Computed values

Ca<sub>3</sub>YPt<sub>4</sub> (space group Pm, monoclinic) by DFT-r2SCAN => calculated density 9.09 g/cm^3, energy relative to the most stable decomposition products 1 meV per atom, atomisation energy per atom 5.21 eV/atom, total DOS at the Fermi energy 0.26 per eV per atom
Sc<sub>4</sub>Al<sub>4</sub>O<sub>11</sub> (space group P1, triclinic) by DFT-r2SCAN => calculated density 4.16 g/cm^3, energy relative to the most stable decomposition products 93 meV per atom, atomisation energy per atom 6.64 eV/atom
MgGa<sub>2</sub>SiN<sub>4</sub> (space group I-42m, tetragonal) by DFT-r2SCAN => calculated density 4.70 g/cm^3, energy relative to the most stable decomposition products 29 meV per atom, atomisation energy per atom 4.88 eV/atom
Ti<sub>3</sub>Cu<sub>2</sub>O (space group P4<sub>1</sub>32, cubic) by DFT-r2SCAN => calculated density 6.32 g/cm^3, energy relative to the most stable decomposition products 38 meV per atom, atomisation energy per atom 5.14 eV/atom, total DOS at the Fermi energy 0.67 per eV per atom
ZrGe (space group Pnma) by DFT-r2SCAN => calculated density 7.23 g/cm^3, energy relative to the most stable decomposition products -27 meV per atom, atomisation energy per atom 5.66 eV/atom, total DOS at the Fermi energy 0.17 per eV per atom
SbSiSe (space group P-1) by r2SCAN+rVV10 => calculated density 4.48 g/cm^3, energy relative to the most stable decomposition products 111 meV per atom, atomisation energy per atom 3.58 eV/atom
TaVO<sub>5</sub> (space group Pnma, orthorhombic) by DFT-r2SCAN => calculated density 4.50 g/cm^3, energy relative to the most stable decomposition products -39 meV per atom, atomisation energy per atom 6.67 eV/atom
LiMnPO<sub>4</sub> (LMP) (space group Pnma, orthorhombic) by r2SCAN+U => calculated density 3.46 g/cm^3, energy relative to the most stable decomposition products -14 meV per atom [measured: density 3.34 g/cm³ (lithiophilite)]